Simulation summary

| formula | space group | theory | bulk elastic modulus [GPa] | experimental value |
|---|---|---|---|---|
| CsPO2S | P-1 | r2SCAN+rVV10 | 19 | - |
| SrIr2Al2 | P4/nmm | r²SCAN | 119 | - |
| BaSr12Ag6 | Im-3 | r²SCAN | 16 | - |
| AlTa2Te4 (aluminum tantalum telluride) | P21/c | r2SCAN+rVV10 | 41 | - |
| Sc-Ru-Rh compound Sc3RuRh2 | P4/mmm | r²SCAN | 151 | - |
| Mg-Ag-Zn compound MgAg5Zn | P4/mmm | r²SCAN | 85 | - |
| Hf6O | R-3 | r²SCAN | 135 | - |
| C13H15NO2 | P-1 | r2SCAN+rVV10 | 14 | - |
| Mg-Pd-In compound Mg12PdIn3 | P4/mmm | r²SCAN | 48 | - |
| CsCl-type PbS | - | r²SCAN | 62 | PbS (phase not stated): bulk modulus 62.1 GPa (293 K, cubic, from single-crystal elastic constants) |
| tetragonal AgI | P4/nmm | r2SCAN+rVV10 | 18 | AgI (B4, P63mc): bulk modulus 24 GPa (295 K) |
| V6MnGa | Pm-3 | r²SCAN | 167 | - |
| Sc4Pt3Ga | R-3m | r²SCAN | 130 | - |
| CH3CsN2O | P212121 | r2SCAN+rVV10 | 24 | - |
| Sc-Zr-Ni compound Sc4ZrNi | P4/mmm | r²SCAN | 68 | - |
| Zr-Co-Pt compound Zr2CoPt | Amm2 | r²SCAN | 153 | - |